DFT results

hexagonal NbB2 (P6/mmm, #191), vanadium on the niobium site by PBEsol on r²SCAN geometries -> V magnetic moment 0 μ_B